## Cu₆BiO₈ in Fm3̄m, Biᵢ (q = 0), 30-atom supercell, referenced to the pure elements
HSE06 results
remark: doubtful: it includes the strain energy of another functional's geometry
E_f: 2.11 eV